DFT (r2SCAN) predicts that Na3(BF4)F2 (C2/m) has a V/N of 13 Å^3/atom. DFT (r2SCAN) gives KYTe2 (R-3m) a V/N of 36 Å^3/atom.